* K3CuO3 in P42/mnm, (101) surface: r2SCAN+U surface formation energy 0.39 J/m2
* Ge1 Nb1 Rh1 in F-43m, No. 216, (110) surface: r2SCAN+rVV10 surface formation energy 2.65 J/m2
* 3R-lithium titanium disulfide in R-3m, No. 166, (10-11) surface: r2SCAN surface formation energy 0.61 J/m2
* Ba1 Ga1 Nb1 O6 Sr1 in F-43m, No. 216, (111) surface: r2SCAN surface formation energy 1.40 J/m2
* zinc tin diphosphide in Pna21, No. 33, (100) surface: r2SCAN surface formation energy 0.75 J/m2
* S2 Se1 Sn3 in Pnma, No. 62, (100) surface: r2SCAN+rVV10 surface formation energy 0.27 J/m2
* SrGd2O4 in Pnma, (100) surface: r2SCAN surface formation energy 1.07 J/m2
* Bi1 Li1 Se2 in P41212, No. 92, (100) surface: r2SCAN+rVV10 surface formation energy 0.31 J/m2
* DyMg2S3 in P-3m1, (10-12) surface: r2SCAN+rVV10 surface formation energy 0.73 J/m2
* Ac1 Hg1 In1 in P63mc, No. 186, (0001) surface: r2SCAN+rVV10 surface formation energy 1.12 J/m2
* orthorhombic tungsten semicarbide, (121) surface: r2SCAN surface formation energy 2.87 J/m2
* calcium tungsten oxide in C2/m, No. 12, (001) surface: r2SCAN surface formation energy 0.40 J/m2
* ordered In0.5Al0.5F2 in Cc, No. 9, (112) surface: r2SCAN surface formation energy 0.40 J/m2
* Mn1 O4 Rh2 in Fd-3m, No. 227, (310) surface: r2SCAN+U surface formation energy 1.81 J/m2
* Li3Mg2Si5 in P4/mmm, (215) surface: r2SCAN surface formation energy 0.43 J/m2
* Be2 N8 Si5 in P-42m, No. 111, (101) surface: r2SCAN surface formation energy 3.12 J/m2
* B2 Se4 Zn1 in I-42m, No. 121, (100) surface: r2SCAN+rVV10 surface formation energy 0.37 J/m2
* NiPdSi in P-62m, (10-10) surface, no spin: r2SCAN surface formation energy 1.90 J/m2
* Ba6HfO8 in Fm-3m, (111) surface: r2SCAN surface formation energy 0.69 J/m2
* As1 S1 Sc1 in P3m1, No. 156, (0001) surface: r2SCAN surface formation energy 0.06 J/m2
* F1 O2 Y1 in P-6m2, No. 187, (20-21) surface: r2SCAN+rVV10 (remark: perhaps lowered by a distortion) surface formation energy 0.61 J/m2
* Ru7IrO16 in Immm, (110) surface: r2SCAN surface formation energy 1.80 J/m2
* O6 Pb1 Rb2 U1 in Fm-3m, No. 225, (100) surface: r2SCAN (remark: may be polar) surface formation energy 0.93 J/m2
* Ca2 Cu3 Li2 Zn12 in R-3m, No. 166, (01-11) surface: r2SCAN surface formation energy 1.11 J/m2
* ordered Zr0.75Ti0.25O2 in I-42m, No. 121, (110) surface: r2SCAN surface formation energy 1.58 J/m2
* Li7Si2 in P-3m1, (0001) surface: r2SCAN surface formation energy 0.56 J/m2
* yttrium dodecaboride in Fm-3m, No. 225, (111) surface: r2SCAN surface formation energy 3.05 J/m2
* Ag2 As1 O10 P1 Ti2 in Pna21, No. 33, (100) surface: r2SCAN+rVV10 surface formation energy 0.96 J/m2
* Hg1 S2 Ti1 in P63/mmc, No. 194, (0001) surface: r2SCAN surface formation energy 0.09 J/m2
* Br1 F4 Si1 Y1 in P21/m, No. 11, (102) surface: r2SCAN surface formation energy 0.23 J/m2
* B6 H11 N5 O7 in P21, No. 4, (10-1) surface: r2SCAN+rVV10 surface formation energy 0.51 J/m2
* CaCu4Au in P-6m2, (20-21) surface: r2SCAN surface formation energy 1.23 J/m2